Computed values

DFT (r2SCAN) gives a regular Zn-O bond near the interface of amorphous Al2O3 on amorphous InGaZn4O7 (0.1 Å into the amorphous InGaZn4O7 from interface 2, total charge 0, reaction: Zn-O + H2O → Zn-OH + H-O) (remark: one path at one site in one model; the bonds that change differ from those named; an end point may not be fully relaxed; more than one step, with one saddle converged; the path dips below its end; not checked against measurements) a reverse energy barrier of 0.80 eV. DFT (r2SCAN) predicts that regular network O atom close to the interface of amorphous Al₂O₃ on amorphous InGaZnO₄ (6.6 Å into the amorphous InGaZnO4 from interface 2, total charge +1, reaction: O-H → H on another O, sought towards the channel's middle) (remark: one path at one site in one model; may include a change elsewhere in the stack; the products have a lower arrangement; not checked against measurements) has a reverse energy barrier of 0.59 eV and an EFS − EIS of 0.65 eV. DFT (r2SCAN) predicts that a Ga dangling bond (backed by two As and one O) near the interface of Al2O3 on Ga-terminated GaAs(001) (0.8 Å into the GaAs from interface 1, the upper cation-terminated (001) face of GaAs against Al2O3, total charge 0, reaction: Ga• + H2O → Ga-OH + H) (remark: one path at one site in one model; the released atom ends up bonded, not free; an end point may not be fully relaxed; the products have a lower arrangement; not checked against measurements) has a reverse energy barrier of 0.35 eV. DFT (r2SCAN) predicts that O vacancy in the vicinity of the a-InGaZnO₄/a-SiO₂ interface (3.1 Å into the amorphous InGaZnO4 from interface 2, total charge +1, reaction: H in the O vacancy → the vacancy + H on a nearby anion) (remark: one path at one site in one model; the products have a lower arrangement; not checked against measurements) has a reverse energy barrier of 0.56 eV and an EFS − EIS of 0.40 eV. rev-vdW-DF2//r2SCAN+rVV10 gives the etch step (*Ge)2(*GeCl)SiCl + Cl(g) → (*Ge)2SiCl2 + *GeCl• (Cl• breaking the Si-Ge dimer bond, from the Si side; Ge in place of three of the site's Si neighbours) on Si(100)-(2×1), with one Cl on each dimer atom (1.18 nm² cell) (remark: r2SCAN+rVV10 missed its lab check on barriers; its electronic state is in doubt; other bonds change too; semilocal DFT tends to lower or remove radicals' barriers; the etchant has already bound at the start; the saddle covers only part of the step; the saddle may be that of another motion) a reverse activation barrier, Ea,rev of 0.41 eV. r2SCAN+rVV10 predicts that a Ge dangling bond (backed by two Si and one Ge) near the interface of SiO2 on relaxed Si0.5Ge0.5(001) (0.9 Å into the Si0.5Ge0.5 from interface 1, total charge 0, reaction: Ge• + HF → Ge-F + H) (remark: one path at one site in one model; the released atom ends up bonded, not free; the products have a lower arrangement; not checked against measurements) has a reverse energy barrier of 0.93 eV and an EFS − EIS of 0.27 eV. ωB97M-V//r2SCAN+rVV10 predicts that the ligand transfer O* + Htfac → O-H* + tfac* (tfac = trifluoroacetylacetonate), which hands tfac to a top Zn atom (originally bonded to 3 O) on clean (101̄0)-oriented slab of wurtzite ZnO (simulation cell with a 1.34 nm² cross-section parallel to the surface) (remark: not checked against measurements; a higher saddle may lie on the way; a lower path may exist; the saddle covers only a later part of the step; the saddle covers only part of the step; the saddle may be that of another motion) has a reverse activation barrier, Ea,rev of 0.27 eV. rev-vdW-DF2//r2SCAN+rVV10 gives the etch step *PtF + *F → PtF2(g) (the Pt is an adatom, and takes F from the terrace) on (111) surface of platinum carrying 3.7 F per nm² on the terrace (simulation cell with a 1.07 nm² cross-section parallel to the surface) (remark: not checked against measurements; a higher saddle may lie on the way; its electronic state is in doubt; the product is barely a minimum) a reverse barrier height referenced to the adsorbed products of 0.04 eV. rev-vdW-DF2//r2SCAN+rVV10 predicts that the reaction H* + H* → H2(g) (recombinative desorption) at neighbouring atoms of two dimers in one row (Ge-H and Ge-H) on Ge(001)-(2×1)-H surface with the in-plane lattice strained −3.0% from its unstrained value (cell cross-section 2.41 nm² parallel to the surface) (remark: r2SCAN+rVV10 missed its lab check on barriers; its electronic state is in doubt) has an Eb,rev referenced to the adsorbed products of -0.04 eV. HISS predicts that a near-interface Si dangling bond with three Si back-bonds at Al₂O₃/Si(001) (0.9 Å into the Si from interface 1, the upper (001) face of Si against Al2O3, total charge +1, reaction: Si-H + H in a bond of the channel → bare Si + H2) (remark: one path at one site in one model; an end point may not be fully relaxed; more than one step, with one saddle converged; the path dips below its end; the same calculation in HSE06 missed its lab check) has a reverse energy barrier of 0.03 eV. HISS predicts that O vacancy in the vicinity of the a-InGa₃Zn₂O₈/a-Al₂O₃ interface (0.4 Å into the amorphous Al2O3 from interface 2, total charge +1, reaction: H in the O vacancy → the vacancy + H on a nearby anion) (remark: one path at one site in one model; the products have a lower arrangement; not checked against measurements) has a reverse energy barrier of 0.37 eV and an EFS − EIS of 1.50 eV. ωB97M-V//r2SCAN+rVV10 gives the reaction O-SiH(NMe2)2* → O-SiH(NMeCH2)* + HNMe2 (hydrogen transfer between ligands; following O-H* + SiH(NMe2)3 → O-SiH(NMe2)2* + HNMe2; the grafted Si is bonded to one O of the surface) on amorphous SiO2 with 4.1 OH per nm² (1.45 nm² cell) (remark: not checked against measurements; one patch of a glass that a learned potential made; other bonds change too) an Eb,rev referenced to the adsorbed products of 1.17 eV and an overall reaction barrier, maximum energy rise from any state to a subsequent state, including product desorption of 2.93 eV. HSE06-D3(BJ)//r2SCAN+rVV10 gives the reaction BH* → B* + H* (decomposition of an adsorbed fragment; the group's H moves to a surface Ge atom that is three or more bonds from its site) bridging neighbouring atoms of two dimers in one row (Ge and Ge) on otherwise clean Si(001)-(2×1) with a Ge top layer (cell cross-section 2.36 nm² parallel to the surface) (remark: r2SCAN+rVV10 missed its lab check on barriers; a lower path may exist; a spin crossing wasn't calculated; a state with two lone dangling bonds may have a lower, spin-polarized form; its electronic state is in doubt; the reference surface relaxed to a lower form; the surface rearranged as it relaxed) a barrier for the reverse reaction of 1.41 eV. HSE06-D3(BJ)//r2SCAN+rVV10 gives the etch step Cl2(g) → Cl (on 1 Hf and 1 O) + Cl (on 2 Hf) (Cl2 breaking its Cl-Cl bond) on HfO₂(001) (monoclinic phase, bare surface) (simulation cell with a 1.06 nm² cross-section parallel to the surface) (remark: not checked against measurements; a barrierless path may exist; a higher saddle may lie on the way; the saddle covers only a later part of the step; the saddle covers only part of the step; the saddle may be that of another motion; the surface is metastable, as it has a lower form) a reverse activation barrier, Ea,rev of 0.44 eV. HISS gives a regular O atom near the interface of amorphous HfO2 on amorphous InGaZn4O7 (5.4 Å into the amorphous HfO2 from interface 1, total charge +1, reaction: O-H → H on another O, sought towards the channel's middle) (remark: one path at one site in one model; not checked against measurements) a reverse energy barrier of 0.83 eV. RPBE//r2SCAN+rVV10 predicts that the etch step *Al + *OH + HCl(g) → *Al-Cl + H2O(g) (HCl turning OH into H2O) on AlN(101̄0) passivated with a single OH on every outermost Al and a single H on every outermost N (computational cell spanning 0.93 nm² in the surface plane) (remark: not checked against measurements; a higher saddle may lie on the way; the saddle covers only a later part of the step; the saddle covers only part of the step; the surface is metastable, as it has a lower form) has a reverse activation barrier with respect to the adsorbed final state of 0.74 eV.